{"formula": "clean (111) surface of iridium", "case": "surface Ir atom (bonded to 9 Ir, and to O of the adsorbate; level with the adsorbate-free surface's top heavy atom) beside reacted WOCl4 (split into Cl3OW (on Ir) and Cl (on Ir)), adsorption density 0.98 nm⁻²", "xc": "r2SCAN ΔSCF on r2SCAN+rVV10 geometries", "remark": "its lab check passed, but had no case like this; other products may be lower", "core-level Ir 4f7/2 binding energy (from the Fermi level, calibrated to one measured line) [eV]": 60.72, "core-level Ir 4f7/2 binding-energy shift (relative to the substrate's own line) [eV]": -0.09, "initial-state part of the Ir 4f7/2 shift (relative to the substrate's own line) [eV]": -0.12, "final-state (screening) part of the Ir 4f7/2 shift (relative to the substrate's own line) [eV]": 0.03}